Q: What does HSE06 give for hexagonal TiAg (space group P-6m2, hexagonal) ((3+3) SL)?
A: The calculated band gap is 0.00 eV.

Task: estimate the HSE06 result for Sn2V2CGe3 (space group Pmm2) (remark: doubtful: the cell isn't fully relaxed).
Answer: calculated band gap 0.00 eV

Task: estimate the r2SCAN result for trigonal Nb2W3Co4 (space group P-3m1, trigonal).
Answer: calculated band gap 0.00 eV

Q: What does HISS give for tetragonal Ti2Bi (space group I4/mmm, tetragonal) ((100) biaxial strain, ε = +1%)?
A: The calculated band gap is 0.00 eV.

Q: What does r2SCAN give for rhombohedral Nb4Rh (space group R-3m, rhombohedral)?
A: The calculated band gap is 0.00 eV.

Task: estimate the HISS result for orthorhombic Ti2AuB2 (space group Cmmm, orthorhombic).
Answer: calculated band gap 0.00 eV

Task: estimate the HSE06 result for rhombohedral LuScAl2O6 (space group R3, rhombohedral).
Answer: calculated band gap 6.75 eV

Q: What does r2SCAN+rVV10 give for monoclinic RbCs2K2F5 (space group C2/m, monoclinic)?
A: The calculated band gap is 6.41 eV.